Stillinger-Weber (force field) gives ordered ZnSe0.5S0.5 (P-4m2) a volume of 21 Å³/atom.

HSE06 hybrid DFT gives CoNi2Ga (P4/mmm) (-2% [001] uniaxial strain) (remark: doubtful) a lowest optical phonon at the zone centre (negative if imaginary) of 155.1 cm⁻¹.